We ran GGA-PBEsol on Hf incorporated on the Li sublattice (HfLi) in alpha-Li2O (substituted fraction x = 1/32) (remark: doubtful) and found that its substitution energy E_sub is 5.8 eV.
When Cd incorporated on the Ga sublattice (CdGa) in MgGaAlO4 in C2/m, #12 (substituted fraction x = 1/6) is calculated with r²SCAN+D3(BJ)-ATM (remark: doubtful: it includes the strain energy of another functional's geometry), the substitution energy E_sub is 4.7 eV.
When Ag incorporated on the Ni sublattice (AgNi) in MgNi2Sb in Fm-3m, #225 (substituted fraction x = 1/16) is calculated with LDA (remark: doubtful: it includes the strain energy of another functional's geometry), the substitution energy E_sub is 0.8 eV.
We ran LDA on Zn incorporated on the Ga sublattice (ZnGa) (4-fold site) in Sr2Au4Ga3Ge in C222, #21 (substituted fraction x = 1/9) (remark: doubtful: it includes the strain energy of another functional's geometry) and found that its substitution energy E_sub is 0.3 eV.
We ran r²SCAN+rVV10 on Au incorporated on the Mg sublattice (AuMg) (13-fold site) in Mg6CoSn2 in P-62m, #189 (substituted fraction x = 1/18) and found that its substitution energy E_sub is -0.1 eV.
When Cl substituting for S in Ti3S in Cmcm (1 in 6) is calculated with GGA-PBEsol, the substitution energy E_sub is 2.2 eV.
When N incorporated on the O sublattice (NO) (next to 1 Cd, 2 Mg and 1 Sn) in ordered Mg1.5Cd0.5SnO4 in Imm2, #44 (substituted fraction x = 1/16) is calculated with PBEsol+D3 (remark: doubtful: it includes the strain energy of another functional's geometry), the substitution energy E_sub is 4.9 eV.
We ran r²SCAN+SOC on Mg incorporated on the Ta sublattice (MgTa) in TaB2 in P-3m1, #164 (substituted fraction x = 1/18) and found that its substitution energy E_sub is 0.3 eV.
When Ti incorporated on the Hf sublattice (TiHf) in HfSe in I41md, #109 (substituted fraction x = 1/18) is calculated with r²SCAN, the substitution energy E_sub is 0.1 eV.
When Ti incorporated on the Hf sublattice (TiHf) (15-fold site) in Hf5AlSn2 in C2/c, #15 (substituted fraction x = 1/20) is calculated with r²SCAN, the substitution energy E_sub is 0.2 eV.
When Co substituting for Au in Au in Im-3m (1 in 32) is calculated with r²SCAN (remark: doubtful: it includes the strain energy of another functional's geometry), the substitution energy E_sub is 0.8 eV.
When Rh incorporated on the Cd sublattice (RhCd) in tetragonal Cu2CdGeSe4 (substituted fraction x = 1/5) is calculated with SCAN+rVV10 (remark: doubtful: it includes the strain energy of another functional's geometry), the substitution energy E_sub is 1.8 eV.
When Mo incorporated on the Pd sublattice (MoPd) (site 1 of 4) in keithconnite (Pd20Te7) (substituted fraction x = 1/20) is calculated with HSE, the substitution energy E_sub is 2.0 eV.
We ran HSE on K incorporated on the Ba sublattice (KBa) in Ba2Pt6GaGe in R-3m, #166 (substituted fraction x = 1/6) and found that its substitution energy E_sub is 1.9 eV.
When Ga substituting for Zn in Mg3Cd2ZnS6 in P3m1 (1 in 4) is calculated with r²SCAN+D4, the substitution energy E_sub is 1.4 eV.
When Ca substituting for Pu in PuCl3 in P63/m (1 in 6) is calculated with PET-OMat-S (machine-learned potential), the substitution energy E_sub is 0.0 eV.